DFT results

[DFT-PBEsol] ScTi2N3 (P-3m1): formation enthalpy = -1.98 eV/atom
[the study of adsorption in HSE06+D4 (starting from r²SCAN's structures)] Ba2SrB18 (P4/mmm), (110) surface: ΔE_O* (HSE06+D4) = -2.35 eV, ΔE_S* (HSE06+D4) = -3.20 eV, HSE06-D4 adsorption energy of O relative to that of S = 0.857 eV